Co$_{16}$SiO$_{3}$(CO$_{3}$)$_{15}$ (#155) | r²SCAN+U | bulk modulus: 132 GPa